First-principles data

LaAu₃I₆ (R3̄) was studied in r2SCAN+rVV10, where its formation energy equals -0.63 eV atom⁻¹. Within r²SCAN, TiOsSi (P6̄2m) is found to have a formation energy of -0.79 eV atom⁻¹. KMnP (P4/nmm) was studied in r²SCAN, where its formation energy equals -0.70 eV atom⁻¹. Experiment gives MnWO4 (monoclinic, P2/c) a formation enthalpy of -1305.8 kJ/mol (298 K). Within r2SCAN+U, MnWO₄ (C2) is found to have a formation energy of -2.21 eV atom⁻¹. Within r2SCAN+rVV10, KInI₂ (R3̄m) is found to have a formation energy of -1.06 eV atom⁻¹. CePtSi (P6̄m2) was studied in r²SCAN, where its formation energy equals -1.17 eV atom⁻¹. Within r²SCAN, Sr₂ZrReO₆ (C2/m) is found to have a formation energy of -2.95 eV atom⁻¹. HoIn₃ (Pm3̄m) was studied in GGA-PBE, where its formation energy equals -0.40 eV atom⁻¹. Eu₂Rh₅B₄ (Fmmm) was studied in r²SCAN, where its formation energy equals -0.71 eV atom⁻¹. Within GGA-PBE, Nb₂Ir₂GaGe (P4̄m2) is found to have a formation energy of -0.50 eV atom⁻¹. Within r²SCAN, PrMg₂PdSb (I4/mmm) is found to have a formation energy of -0.85 eV atom⁻¹. monoclinic Fe(SO₄)(OH) was studied in GGA-PBE, where its formation energy equals -1.22 eV atom⁻¹. Within r2SCAN+U, Li₂NiF₅ (P2/m) is found to have a formation energy of -2.49 eV atom⁻¹. Within GGA-PBE, EuIn (Pm3̄m) is found to have a formation energy of -0.50 eV atom⁻¹. Cs₂NaAs₇ (P2₁) was studied in r2SCAN+rVV10, where its formation energy equals -0.45 eV atom⁻¹. Pt₄AlSi (P2₁/m) was studied in r²SCAN, where its formation energy equals -0.76 eV atom⁻¹. Within rev-vdW-DF2, K₂LiGaAs₂ (Ibam) is found to have a formation energy of -0.61 eV atom⁻¹. Within r²SCAN, Rh₂Si (P6̄2m) is found to have a formation energy of -0.68 eV atom⁻¹. Th₂Co₉Ni₈ (R3̄m) was studied in r²SCAN, where its formation energy equals -0.16 eV atom⁻¹. calcite-type GaBO₃ (R3̄c) was studied in GGA-PBE, where its formation energy equals -2.09 eV atom⁻¹. Within r2SCAN+U, Co₄Fe₅Ge₃O₁₆ (Cm) is found to have a formation energy of -1.62 eV atom⁻¹. Sr₂TaO₃(BO₃) (Cmcm) was studied in r²SCAN, where its formation energy equals -3.08 eV atom⁻¹. Within r²SCAN, KEuW₂O₆ (Fm3̄m) is found to have a formation energy of -2.46 eV atom⁻¹. MgCuSi (Pnma) was studied in r²SCAN, where its formation energy equals -0.15 eV atom⁻¹. MgMnAlH₆ (P4/nmm) was studied in r²SCAN, where its formation energy equals -0.18 eV atom⁻¹. As measured, TlBr (Pm-3m) has a formation enthalpy of -41.2 kcal/mol, or -0.893 eV/atom (298 K). Within r2SCAN+rVV10, TlBr (P2₁2₁2₁) is found to have a formation energy of -0.92 eV atom⁻¹. YIrGa (P6̄2m) (no spin) was studied in r²SCAN, where its formation energy equals -0.91 eV atom⁻¹. LuCd₂NbO₆ (R3) was studied in HSE, where its formation energy equals -2.34 eV atom⁻¹. CaFe₃Ti₄O₁₂ (Im3̄) was studied in GGA-PBE, where its formation energy equals -2.38 eV atom⁻¹. Measurements on SrF2 (Fm-3m) find a formation enthalpy of -1214.6 kJ/mol (298 K). Ni2In-type SrF₂ (P6₃/mmc) was studied in r2SCAN0, where its formation energy equals -4.17 eV atom⁻¹. YPdGe (Imm2) was studied in r²SCAN, where its formation energy equals -1.03 eV atom⁻¹. Li₄PrZnSb₃ (R3m) was studied in r2SCAN+rVV10, where its formation energy equals -0.78 eV atom⁻¹.